{"compound": "ordered Ba0.5Sr0.5F2", "space_group": "P4/nmm, no. 129", "method": "PBE0", "calculated lowest direct band-gap energy E_dir [eV]": 9.680}
{"compound": "Mn-Co compound MnCo", "space_group": "P-6m2, no. 187", "method": "DFT-PBEsol", "Fermi velocity averaged over the Fermi surface [10⁵ m/s]": 3.189}
{"compound": "tantalum niobium tungsten carbide (Ta4NbW3C4)", "space_group": "Pm, no. 6", "method": "MACE-MPA-0 (machine-learned potential)", "E_form [eV per atom]": -0.41}
{"compound": "HAlO2", "space_group": "Pmmn, no. 59", "method": "r2SCAN+D3(BJ)", "remark": "doubtful: it includes the strain energy of another functional's geometry", "energy relative to the Pnma phase [meV per atom]": 53.24}